DFT results

TaW₃ in Ama2, under uniaxial strain of +2.25% in the [001] direction, other dimensions fixed; GGA-PBE; mean distance to the nearest neighbour 2.649 Å; shortest distance from W to its first shell of neighbours 2.564 Å; longest distance from W to its first shell of neighbours 3.233 Å
Sr2HfPbO6 in I4/m, on the lattice of Sr2HfRuO6; WC; calculated smallest direct gap 2.946 eV